First-principles data

| Crystal | Space group | System | Theory | Remark | Result |
|---|---|---|---|---|---|
| second saddle point on the aqueous H2O2 oxidation pathway of the In-P bond of In(OH)2(H2O)-PH2, a cluster model of InP | - | 6 further explicit waters, etchant at 1 mol/L, multistep oxidation; at this point: P-O forms, In-P breaks and O-O breaks | B3LYP-D4/C-PCM | - | In-P bond distance (bond to the leaving group) 2.660 angstrom; magnitude of the imaginary wavenumber 507 1/cm |
| monoclinic HfO2 | P21/c | N on O's site next to Sc on Hf's site, in its lowest form at each charge | HSE06 | the pair may not be bound; its two charges lie on unlike sites or axes; not checked against measurements | transition level (2-/+) above Ev 2.14 eV; pressure coefficient of the (+1/-2) charge transition level with respect to the valence band edge 5 meV/GPa; pressure coefficient of EC − ε(+1/-2) -4 meV/GPa |